First-principles data

Q: What does LDA on r²SCAN+rVV10 geometries give for a shorted capacitor of wurtzite Al0.67Sc0.33N (0001) on Ti-ended TiN(111) and under Al(111) (8 cation planes thick, ordered alloy with zigzag chains of the rarer cation, rock-salt TiN and fcc Al strained to fit the film, abrupt single-domain model, at the bottom electrode) (remark: the same calculation in r2SCAN+rVV10 missed its lab check; the bottom electrode is strained by up to 5.6%; an electrode reconstructed; includes any change in the interface's bonding)?
A: The Φn(P away from electrode) − Φn(P toward electrode) is -1.04 eV.

Task: estimate the HSE06-D3(BJ)//r²SCAN+rVV10 result for the reaction Zr* + 4 F* + 2 CH3OH(g) → Zr vacancy + ZrF2(OCH3)2(g) + 2 HF(g) at a top Zr atom (originally bonded to 6 F) on β-ZrF4 (-111) surface (simulation cell with a 1.80 nm² cross-section parallel to the surface) (remark: r2SCAN+rVV10 missed its lab check on which materials etch).
Answer: overall reaction energy per removed atom 3.15 eV

Task: estimate the transition-state theory on ωB97M-V//r²SCAN+rVV10 result for the reaction [C4H10O2Si]H* + MoO2Cl2 → [C4H10O2Si]MoO2Cl* + HCl at a full inhibitor layer of butyltrihydroxysilane (bound by Si(nBu)(OH)3 + H* → SiC4H11O2* + H2O; 2.8 per nm²) on OH-terminated amorphous SiO2 (4.1 OH nm⁻²) (1.45 nm² supercell, gas pressure 10 Pa) (remark: not checked against measurements; one patch of a glass that a learned potential made; the slab has a lower form; with estimated vibrations).
Answer: Arrhenius parameter Ea for the rate constant from the adsorbed state at 400 °C 0.82 eV, log10(k/s⁻¹) from the adsorbed state at 400 °C 7.1, decadic logarithm of the reverse reaction rate constant, k in s⁻¹, at 400 °C 11.3 and decadic logarithm of the reaction probability per incident molecule at 400 °C -3.1

Q: What does r2SCAN meta-GGA give for an H atom (neighbours Zn at 1.79 Å (which has 4 O), Zn at 1.82 Å (4 O); nearest O at 2.42 and 2.57 Å) with the most spin in its sphere at interstitial H (charge 0; as H on metal; nearest metals Zn at 1.8 Å, Zn at 1.8 Å, Zn at 3.4 Å, Zn at 3.4 Å and Ga at 3.5 Å) in a-InGaZnO4 at a low density of 5.53 g/cm³ (remark: a learned potential made the glass; this form is never the stable one in HSE06)?
A: The isotropic hyperfine coupling a_iso(¹H) is 900 MHz, the ¹H hyperfine coupling tensor principal component (smallest in magnitude) is 898 MHz, the principal value of A(¹H) with the second-largest magnitude is 899 MHz and the ¹H A-tensor principal value (largest by absolute value) is 902 MHz.

Q: What does optB88-vdW//rev-vdW-DF2 give for the reaction cyclo[C(CH2CH3)CH2CH2CHCH]* → EtCpH* + H* on Ru(10-15) (EtCpH: 1-ethylcyclopentadiene) (remark: the same calculation in rev-vdW-DF2 missed its lab check)?
A: The energy barrier for the surface reaction from the adsorbed initial state is 0.26 eV.

Task: estimate the detailed balance with unit sticking on RPBE//rev-vdW-DF2 result for CH2NH adsorbed on Ir(111) (remark: the same calculation in rev-vdW-DF2 missed its lab check on binding energies).
Answer: common logarithm of the desorption rate coefficient k_des in s⁻¹ at 200 °C 8.4, common logarithm of the desorption rate coefficient k_des in s⁻¹ at 300 °C 10.1 and common logarithm of the desorption rate coefficient k_des in s⁻¹ at 400 °C 11.2

Task: estimate the r2SCAN meta-GGA result for slip by 1/2[1-10] on (111) in ZnSe in F-43m (in the shuffle set, under 2% tensile biaxial strain in the plane) (remark: not checked against measurements).
Answer: γ_usf, relaxed parallel as well as perpendicular to the slip plane 785 mJ/m² and fractional slip displacement at the energy maximum, with lateral as well as normal relaxation 0.5

Q: What does B2GP-PLYP-D3(BJ)//ωB97X-D3(BJ) give for the gas-phase dissociative ionization e⁻ + Nb(NEt2)2 → Nb(NEt2) + NEt2⁺ (rearranged) + 2 e⁻ (remark: not checked against measurements)?
A: The 0 K thermochemical threshold energy is 8.91 eV.

Task: estimate the rev-vdW-DF2//r²SCAN+rVV10 result for TiCl4 adsorbed on hydroxylated MgO(111), with 13.1 bridging OH per nm² (coverage 1.09 per nm², intact) (remark: not checked against measurements; a bond of the surface opens).
Answer: binding energy to the surface (negative if bound) -1.72 eV

Task: estimate the scalar-relativistic Hartree-Fock result for an isolated neutral Mo–La atom pair (lowest electronic state found, relative to the separated-atom limit) (remark: not checked against measurements).
Answer: interaction potential at an internuclear distance of 1.4 Å 48.36 eV, interaction potential at an internuclear distance of 1.5 Å 31.33 eV, interaction potential at an internuclear distance of 1.6 Å 20.39 eV, interaction potential at an internuclear distance of 1.8 Å 8.562 eV, interaction potential at an internuclear distance of 2 Å 3.947 eV and interaction potential at an internuclear distance of 2.2 Å 2.132 eV

Q: What does a mean-field microkinetic model on optB88-vdW//rev-vdW-DF2 (worse than guessing on published processes) give for thermal ALD of Mo on Mo(111) using MoO2Cl2 and NH3 (doses: 10 Pa for 2 s then 100 Pa for 10 s, with 5 s purges) (remark: this model missed its lab check; saturation is unsure, as dense layers rebuild the surface; no growth of Mo, with solid MoN favoured; that may be false, as this functional puts deposition too far uphill)?
A: The net number of Mo atoms deposited per unit area per cycle at 100 °C is 0.00 atoms/nm² and the net number of Mo atoms deposited per unit area per cycle at 200 °C is 0.00 atoms/nm².

Task: estimate the ωB97M-V//ωB97X-D3(BJ) result for the GeCl2(OSiH3) + Cl channel of gas-phase GeCl3(OSiH3) dissociation (remark: not checked against measurements).
Answer: 0 K bond dissociation energy 3.88 eV